{"formula": "ferroelectric o-phase (Pca21) Hf0.5Zr0.5O2 (001) layer between two grounded Mo (110) contacts", "case": "8 cation planes thick, ordered alloy, bcc Mo strained to fit the film, abrupt single-domain model, polarization counted from cubic fluorite, with Zn in place of all the outermost cations and 1 O removed for each outermost cation at its top interface, polarized toward the top interface, at the interface that the polarization points away from", "xc": "r²SCAN+rVV10", "remark": "not checked against measurements; the film became distorted at an interface", "areal density of contacts from the film's Hf to the electrode's Mo [per nm²]": 12.6, "shortest length of contacts from the film's Hf to the electrode's Mo [Å]": 2.94, "mean length of contacts from the film's Hf to the electrode's Mo [Å]": 3.41}